First-principles data

We ran rev-vdW-DF2//r2SCAN+rVV10 on the reaction Hf* + 4 Cl* + Hacnac(g) → Hf vacancy + HfCl3(acnac)(g) + HCl(g) (acnac = 4-iminopent-2-en-2-olate) at a top Hf atom (originally bonded to 4 O and 3 Cl) on m-HfO2(-111) chlorinated to 9.2 Cl per nm² (surface unit cell of 1.31 nm²) (remark: r2SCAN+rVV10 missed its lab check on which materials etch; includes the strain of a crowded layer; may include a rearrangement of the surface) and found that its overall reaction energy per atom removed is 0.43 eV.
When the reaction Sn* + 4 F* + CH3COOH(g) → Sn vacancy + SnF3(CH3COO)(g) + HF(g) at a top Sn atom (originally bonded to 6 F) on SnF4(001) (1.65 nm² cell) is calculated with RPBE//r2SCAN+rVV10 (remark: r2SCAN+rVV10 missed its lab check on which materials etch), the overall reaction energy per atom removed is 1.34 eV.
We ran HSE06-D3(BJ)//r2SCAN+rVV10 on the reaction Mg* + 2 iPrOH(g) → Mg vacancy holding 2 H + Mg(OiPr)2(g) at a top Mg atom (originally bonded to 5 O) on bare MgO(100) (1.41 nm² cell) (remark: r2SCAN+rVV10 missed its lab check on which materials etch) and found that its overall reaction energy per atom removed is 3.07 eV.
We ran r2SCAN+rVV10 on the reaction La* + 3 F* + 2 H2O(g) → La vacancy + LaF(OH)2(g) + 2 HF(g) at a top La atom (originally bonded to 9 F) on LaF3(0001) surface (surface unit cell of 1.33 nm²) (remark: this method missed its lab check on which materials etch) and found that its overall reaction energy per atom removed is 7.76 eV.
We ran rev-vdW-DF2//r2SCAN+rVV10 on the etch reaction CoO(s) + 2 HCl(g) + 2 PMe3(g) → CoCl2(PMe3)2(g) + H2O(g) of bulk CoO in Fm-3m (remark: only r2SCAN+rVV10 has a lab check's verdict; another spin state is close in energy) and found that its overall reaction energy per atom removed is -2.40 eV.
When the etch reaction CdF2(s) + CO(g) → CdF2(CO)(g) of CdF2(s) in Fm-3m is calculated with HSE06-D3(BJ)//r2SCAN+rVV10 (remark: only r2SCAN+rVV10 has a lab check's verdict), the overall reaction energy per atom removed is 2.74 eV.
When the reaction Mn* + 2 Cl* + CH3OH(g) → Mn vacancy + MnCl(OCH3)(g) + HCl(g) at a top Mn atom (originally bonded to 5 Cl) on MnCl2(10-14) surface (surface unit cell of 1.58 nm²) is calculated with r2SCAN+rVV10 (remark: this method missed its lab check on which materials etch), the overall reaction energy per atom removed is 3.65 eV.
When the etch reaction BaF2(s) + H2(g) → BaHF(g) + HF(g) of bulk BaF2 in Fm-3m is calculated with rev-vdW-DF2//r2SCAN+rVV10 (remark: only r2SCAN+rVV10 has a lab check's verdict), the overall reaction energy per atom removed is 6.04 eV.
When the reaction Y* + 3 F* + SiCl4(g) → YF2Cl(g) + SiFCl3(g) at the added Y atom (originally bonded to 6 F) on YF3(010) with a single YF3 unit added (surface unit cell of 1.66 nm²) is calculated with r2SCAN+rVV10 (remark: this method missed its lab check on which materials etch), the overall reaction energy per atom removed is 2.95 eV.
We ran rev-vdW-DF2//r2SCAN+rVV10 on the reaction Zr* + 4 F* + CH3SH(g) → Zr vacancy + ZrF3(SCH3)(g) + HF(g) at a top Zr atom (originally bonded to 6 F; already out on the surface, 6.4 Å from its lattice site) on fluorine-terminated m-ZrO2(-111) with a F surface density of 18.0 nm⁻² (on a reconstructed surface, cell area 1.33 nm²) (remark: r2SCAN+rVV10 missed its lab check on which materials etch; the surface has many rebuilt forms, and lower ones may exist; the surface is metastable, as it has a lower form) and found that its overall reaction energy per atom removed is 2.96 eV.
When the reaction Ga* + 3 HCl(g) + CH3CN(g) → Ga vacancy holding 3 H + GaCl3(CH3CN)(g) at a top Ga atom (originally bonded to 3 O) on β-Ga2O3 (010), clean surface (surface unit cell of 1.37 nm²) is calculated with HSE06-D3(BJ)//r2SCAN+rVV10 (remark: not checked against measurements; the surface is metastable, as it has a lower form), the overall reaction energy per atom removed is -4.92 eV.
We ran r2SCAN+rVV10 on the reaction Sc* + 3 F* + 2 CH3SH(g) → Sc vacancy + ScF(SCH3)2(g) + 2 HF(g) at a top Sc atom (originally bonded to 5 F) on ScF3(100) at its fivefold site (1.62 nm² cell) (remark: this method missed its lab check on which materials etch; includes a rearrangement of the surface; the vacancy's form may be peculiar to r2SCAN+rVV10) and found that its overall reaction energy per atom removed is 7.24 eV.